DFT results

Compound, System, Method, Remark, "Rh–O distance in the transition state, breaking bond [Å]", "Rigid-slab imaginary frequency at the first-order saddle point, given as a positive number [cm-1]", net adsorbate charge at the transition state from Bader analysis [e], ZPE difference between transition state and initial state [eV]
reaction Rh(C2H4)2(acac)* → Rh(C2H4)2* + acac* on Rh(211) precovered with 11.2 B per nm², "1.78 nm² cell, acac: acetylacetonate", rev-vdW-DF2, DFT didn't follow the whole path, 2.25, 17, -0.29, -0.05